Computed values

According to LDA on rescaled PBEsol geometries, the A step (close-packed, with a square microfacet) on the (111) surface of Cu (space group Fm-3m) (unreconstructed, one layer high) (remark: the same calculation in r2SCAN+rVV10 missed its lab check) has a step formation energy per length (extrapolated to an isolated step from terraces 5.8 to 12.4 Å wide) of 134.9 meV/Å.